tetragonal Ag₂ScSb (P4/mmm, tetragonal) | AM05 | electronic density of states near the Fermi level (within about 0.4 eV): 0.326 states/eV per atom
φ-In₂Ag (I4/mcm, tetragonal), Ir atom occupying an Ag lattice site (IrAg), site fraction 1/8 | MS1 | electronic density of states near the Fermi level (within about 0.4 eV): 0.379 states/eV per atom